DFT results

Calculations on the Bi-Cl pair (Bi_Si–Cl_i) in c-Si (net spin 1 μB at charge +1 and 0 μB at charge 0) with r2SCAN + one-dimensional multiphonon theory with HSE06 coupling (remark: it has rearranged away from the named sites; one charge is never the lowest (negative U); the pair isn't bound at some charges; such values missed their lab check badly, and real capture can be far faster) yield a direct multiphonon hole capture cross-section at 300 K, charge state 0 of 3e-16 cm².
Calculations on a Sb-for-Hf substitution in hafnium zirconium oxide (HfZrO4) [Pc, #7] (polar orthorhombic phase, Hf and Zr in alternate (001) planes, charge 0, spin 1/2, about C1 symmetry, nucleus: O with 1 Hf at 2.06 Å, 1 Sb at 2.08 Å and 1 Zr at 2.19 Å, 2.08 Å from the atom with the most spin) with HSE06 (remark: this charge is never the stable one) yield a p contribution to the site's PAW-sphere spin magnetisation of 0.054 electrons.
With r2SCAN, we obtain for an O atom (bonded to 3 Ga; 3.22 Å from the defect) at interstitial H (charge -1; as a hydroxyl; nearest metals Ga at 2.3 Å, Zn at 2.5 Å, Ga at 2.7 Å, Zn at 2.8 Å and Ga at 2.9 Å) in amorphous Ga-Zn oxide (Ga:Zn = 2:1) (remark: such values missed their lab check; a learned potential made the glass; metals trap two of the electrons) a C_Q(¹⁷O) of 5.47 MHz and a quadrupolar asymmetry of 0.40.
Calculations on diffusion of Co along the Σ11 (332)[1-10] symmetric tilt GB in fcc Cu with PBEsol (remark: the same calculation in r2SCAN missed its lab check) yield a migration barrier of the Co_Cu–V_Cu complex in the [1-10] direction of 0.93 eV, a migration barrier of the Co_Cu–V_Cu complex in the [11-3] direction of 1.02 eV, a migration energy of the Co interstitial or interstitialcy along [1-10] of 0.44 eV and a migration energy of the Co interstitial or interstitialcy along [11-3] of 1.35 eV.
Calculations on the NiSi(010) surface step SiHC(CH3)(NCH3)2(ad) → SiC(CH3)(NCH3)2(ad) + H(ad) (Ni/Si-terminated, cell edges b < a < c) with harmonic transition-state theory on rev-vdW-DF2 (remark: this method missed its lab check on barriers; the surface itself rearranges) yield a log10 of the forward rate coefficient in s⁻¹ at 200 °C of 8.2, a log10 of the forward rate coefficient in s⁻¹ at 300 °C of 9.0 and a log10 of the forward rate coefficient in s⁻¹ at 400 °C of 9.6.
With r2SCAN, we obtain for an In atom (bonded to 7 O at 2.12 to 2.37 Å) in amorphous oxide of In and Ga in the atomic ratio 3:1 (defect-free, quenched sample 5) (remark: such values missed their lab check, which had only other elements; a learned potential made the glass) a C_Q(¹¹⁵In) of 190 MHz and a quadrupolar asymmetry of 0.29.
Calculations on the Mn-O pair (Mn_Ga–O_N) in wurtzite GaN (charge +1, spin 2, about Cs symmetry, nucleus: Mn with 3 N at 1.93 to 1.94 Å and 1 O at 2.15 Å, part of the defect and with the most spin) with r2SCAN on HSE06 geometries (remark: transition-metal guests' couplings missed their lab check; the orbital term is left out, and may be large) yield an isotropic ⁵⁵Mn HFC a_iso of -39.4 MHz and a ⁵⁵Mn anisotropic hyperfine coupling b (A∥ = a + 2b) of 20.9 MHz.
With DD-PBE0 on HSE06 geometries, we obtain for the Nb-Sc pair (Nb_Zr–Sc_Zr) in monoclinic ZrO2 [P21/c, #14] (charge -1, spin 1/2, about C1 symmetry, nucleus: Sc with 7 O at 2.07 to 2.32 Å, part of the defect, 3.87 Å from the atom with the most spin) (remark: transition-metal guests' couplings missed their lab check) a Fermi contact hyperfine coupling of ⁴⁵Sc of 3.97 MHz and an anisotropic hyperfine constant b of ⁴⁵Sc (A∥ = a + 2b) of 0.74 MHz.